Computed values

According to HSE06, intermetallic La$_2$Rh$_3$Ag (R$\bar{3}$m) has a compression modulus of 123 GPa.

At the PET-OMat-S (machine-learned potential) level, Pb6 S1 Se4 Te1 (P3m1) shows a lowest zone-center optical phonon frequency (negative if imaginary) of 14.26 1/cm.